DFT results

[SCAN] Ir₃Fe [P6₃/mmc] (remark: not the ground state): computed electronic band gap = 0.00 eV
[r2SCAN meta-GGA] VAlGaInAs₄ [Pm], uniaxial [100] strain of +2.4%, laterally clamped: avg. NN distance rNN = 2.499 Å, min. As–1NN distance = 2.457 Å, longest As–X distance (X = first-shell neighbor) = 2.651 Å
[HSE06 hybrid DFT] BaBO₃ [P1], at 3 GPa: computed Eg^dir = 5.675 eV
[DFT-LDA] ZnCaTe₂ [P3̄1m]: mean atomic volume = 26.4 Å3/atom